First-principles data

an extra Ga atom in hydrogenated amorphous carbon (a-C:H) with 36% H, charge +1, mean over cells' lowest sites / r2SCAN (remark: this method missed its lab check; the glass is a bond-switching model) / nearest-neighbor distance of Ga 1.71 Å
amorphous In-Ga-Zn oxide (In:Ga:Zn = 5:1:6), Ga atom (bonded to 4 O; 3.30 Å from the defect) at interstitial H (charge -1; as a hydroxyl; nearest metals Zn at 2.4 Å, Zn at 2.5 Å, In at 2.6 Å, In at 2.6 Å and In at 3.1 Å) / HSE06 on r2SCAN geometries (remark: such values missed their lab check; a learned potential made the glass; it may ionize in a larger cell; metals trap two of the electrons, and in HSE06 such forms are almost never as stable as charge +1; includes a lasting rearrangement of the glass) / ⁷¹Ga quadrupole coupling C_Q (eQV_zz/h) 25.5 MHz
O⁺ fragment ion production via e⁻ + WO₂Br → WOBr + O⁺ + 2e⁻ in the gas phase / B2GP-PLYP-D3(BJ)//ωB97X-D3(BJ) (remark: not checked against measurements) / reaction threshold energy from thermochemistry at 0 K 20.96 eV
the Σ77 (8-23)[11-2] symmetric tilt grain boundary in fcc Ir / PBEsol (remark: not checked against measurements) / separation energy 4.97 J m-2
gas-phase reaction InMe → In + Me / PBE0-D3(BJ) (remark: not checked against measurements; spin-orbit coupling is treated only roughly) / BDE_298 211.2 kJ mol⁻¹ / ΔS(298 K, 1 bar) for the reaction 109 J/(mol K)
gas-phase reaction Ir(MeCp)(C2H4)2 + NH3 → Ir(NH2)(C2H4)2 + MeCpH / PBE0-D3(BJ) (remark: not checked against measurements) / reaction enthalpy at 298 K 219.2 kJ mol⁻¹ / ΔS(298 K, 1 bar) for the reaction 47 J/(mol K)
isolated neutral F–Fe atom pair, lowest electronic state found, relative to the separated-atom limit / scalar-relativistic PBE0 (remark: not checked against measurements) / E_int at R = 1.5 Å -3.360 eV
isolated neutral Al–La atom pair, lowest state found, repulsive part of V(R), classical collision of moving La with stationary Al, lab-frame projectile energy / scalar-relativistic r2SCAN (remark: not checked against measurements) / nuclear stopping cross section at 615 eV 753 eV Å² / nuclear stopping cross section at 1844 eV 1250 eV Å² / nuclear stopping cross section at 6148 eV 2050 eV Å² / nuclear stopping cross section at 18445 eV 2920 eV Å²
4H-silicon carbide (P6₃mc, #186), interstitial boron atom, 4H polytype, +3 charge state, defect concentration 1×10²⁰ cm⁻³, free-carrier scattering neglected / HSE06 (partly with r2SCAN force constants) + T-matrix and Boltzmann transport (remark: the same calculation in r2SCAN missed its lab check on dopants that give free carriers; the defect's scattering is probably a little low; from a small supercell, whose images affect the defect strongly) / lattice thermal conductivity perpendicular to the c axis at 300 K 356 W m-1 K-1 / lattice thermal conductivity along the c axis at 300 K 303 W m-1 K-1
amorphous InGaZnO4, Ga atom (bonded to 5 O at 1.85 to 2.02 Å), defect-free, quenched sample 6 / HSE06 on r2SCAN geometries (remark: such values missed their lab check; a learned potential made the glass) / ⁷¹Ga quadrupole coupling C_Q (eQV_zz/h) -8.6 MHz
SiMe2(NMe2)2 adsorbed on bare α-quartz SiO2(0001), closed by siloxane bridges, coverage 0.70 per nm², intact / RPBE-D3//r2SCAN+rVV10 (remark: not checked against measurements) / binding energy to the surface (negative if bound) -0.53 eV
oxygen at a Σ3 (110) twist grain boundary in body-centered cubic molybdenum, interstitial, 4.75 solute atoms/nm² / PBEsol + Landauer transport (remark: the same calculation in r2SCAN missed its lab check on pure metals' clean boundaries; may not be converged) / RA_doped − RA_clean 0.365 fΩ m² / areal resistance 1.11 fΩ m² / average reflection probability R 57.0 % / specific Landauer conductance (per unit area) 0.5152 ×10¹⁵ S/m²
strained Si₀.₅Ge₀.₅(001)-(2×1):H, lattice-matched in plane to Si (−2.0%), with the reaction site excluded from the H coverage, reaction Ge2H6(g) → GeH3* + GeH3* (dissociative adsorption) at the two atoms of one dimer (bare Ge and bare Ge), lateral cell area of 2.36 nm² / HSE06-D3(BJ)//r2SCAN+rVV10 with a ωB97M-V cluster correction (remark: not checked against measurements; one random arrangement of the alloy) / adsorption energy prior to reaction, negative for binding -0.61 eV
the gas-phase dissociation ZnCl(StBu)⁺ → Zn(StBu)⁺ + Cl / ωB97M-V//ωB97X-D3(BJ) (remark: not checked against measurements) / dissociation energy D_0 3.20 eV
intermediate (INT) along the aqueous-phase pathway for W–O bond breaking by the H₂PO₄⁻ anion in the WO₂(OH)-OWO₂OH cluster model of WO₃, 3 further explicit waters, etchant at 1 mol/L, a path on which the metal first binds the new group; at this point: with the bond whole and a new group other than water on the metal / ωB97M-V/SMD//B3LYP-D4 / Wiberg bond index (WBI) for the W-O bond to the departing group 0.39 / IAO-derived charge of the tungsten center 2.06 e / IAO charge q(O) of the leaving atom -0.85 e
surface reaction CH₃C(CH₂)CH₃(a) → CH₃C(CH₂)CH₂(a) + H(a) over Al₃Ta(110) / non-spin-polarized r2SCAN+rVV10//rev-vdW-DF2 (remark: the same calculation in rev-vdW-DF2 missed its lab check; these minima needn't be the lowest) / forward reaction barrier relative to the local minimum directly before the TS 0.981 eV / reverse barrier from the local minimum just after the transition state 1.269 eV